KGdNiO3 [Cmcm]; r2SCAN+U; a-axis electron effective mass: 3.1 mₑ; electron effective mass along c: 16 mₑ; electron effective mass me* along the b direction: 39 mₑ
Cu4Zn3 [I4/mmm]; DFT (r2SCAN); spectral extent of optical hyperbolicity: 0.00 eV; average interband contribution to Im(ε) in the 800–2500 nm range: 9.6
Mg2Ga2Te5 [P-3m1]; r2SCAN+rVV10; mn* parallel to the (001) plane: 0.11 mₑ; electron effective mass along c: 0.19 mₑ
Ca4AuInPb2 [R-3m]; DFT (r2SCAN); real part of the dielectric function at 633 nm: -13; imaginary permittivity ε″ at 633 nm: 10
BaAu2Ga6 [P4/mmm]; DFT (r2SCAN); density of states at the Fermi level: 0.30 per eV per atom
CdICl [P21/m]; r2SCAN+rVV10 shifted to the HSE06 gap; direct-transition absorption onset at α = 1 × 10⁴ cm⁻¹: 3.76 eV; computed absorption edge offset above Eg: 0.31 eV; direct-transition absorption onset at α = 10 × 10⁴ cm⁻¹: 4.46 eV; coefficient of direct absorption for 589 nm light: 0.00 per μm; ideal solar cell efficiency η (thickness L = 0.5 μm, direct absorption): 0.7 %
Li2LaBiSe4 [P2/m]; r2SCAN+rVV10; splitting of the top two valence bands: 0.58 eV
33R-SiC; DFT (r2SCAN); elastic constant C11: 524 GPa; elastic constant C12: 110 GPa; elastic constant C13: 51.5 GPa; elastic constant C33: 575 GPa; elastic constant C44: 174 GPa; elastic constant C14: 5.0 GPa